{"formula": "am-InGaZnO4", "case": "O atom (neighbours Ga at 1.90 Å (which has 4 O), Zn at 1.92 Å (4 O), Zn at 1.96 Å (4 O), In at 2.62 Å (5 O); 2.5 Å from the defect) at interstitial H (charge -1; as H on metal; nearest metals Zn at 1.7 Å, Ga at 1.7 Å, Zn at 2.7 Å, Ga at 3.2 Å and Ga at 3.2 Å)", "xc": "r²SCAN ΔSCF", "remark": "not checked against measurements; a learned potential made the glass; usually not the lowest form at this charge; without the cell's charged background, about 0.2 eV higher per unit of positive charge", "core-level O 1s binding-energy shift (relative to its element's mean in the defect-free film) [eV]": -0.26}